At the r2SCAN level, a cobalt dopant on a molybdenum site in scheelite-type strontium molybdate (25% Co-doped) shows a lattice constant a of 5.376 Å, a lattice parameter c of 12.03 Å, an average distance from the impurity site to the 4 nearest atoms of 1.674 Å and a per-atom volume change ΔV/V_0 of -0.912 %.
At the SevenNet-0 (machine-learned potential) level, a (110)-oriented surface of V₅CoPt₄ (#123) (film thickness 5.6 Å) shows a surface energy of 2.09 J/m2.
At the MS-B86bl level, a (101̄0)-oriented surface of Ag₃AuSe₂ (#155) (film thickness 4.2 Å) shows an ionization energy of 5.12 eV.
At the r²SCAN+rVV10 level, Ce₅Fe₂B₆ (#166) shows a mean density of states in a window of roughly ±0.4 eV centred on E_F of 0.956 states/eV per atom.